Calculations on Ga2Na2O2SeS in Pm, #6 with r²SCAN+SOC yield a hole-band spin splitting of 0.00 meV, a valence-band linear Rashba/Dresselhaus spin-splitting coefficient of 0.18 eV Å, an energy separation of the spin-split conduction bands of 0.00 meV and a conduction-band spin-splitting constant α of 0.09 eV Å.